According to optB88-vdW, cubic La3AlS in Pm-3m, #221 has a volume of 32.8 Å³ per atom.
At the rev-vdW-DF2 level, monoclinic AlB2N3 in Cm, #8 (-1% biaxial strain parallel to (001)) shows a volume of 8.6 Å³ per atom.